When SrCoO2F (Pnma) is calculated with r2SCAN+U, the ΔE_f is -2.52 eV atom⁻¹.

When BiGaO3 (Pm) is calculated with r2SCAN+rVV10, the D_calc is 8.45 g/cm^3 and the E_coh per atom is 4.53 eV atom⁻¹.